1. Nb6Se3S (space group Amm2): r2SCAN+D3(BJ) mean interatomic distance between sulfur and its 5 nearest neighbouring atoms 2.573 angstrom
2. Li4Bi4Se3S (space group Cm): DFT (r2SCAN) mean interatomic distance between sulfur and its 5 nearest neighbouring atoms 2.503 angstrom, mean interatomic distance between selenium and its 5 nearest neighbouring atoms 2.614 angstrom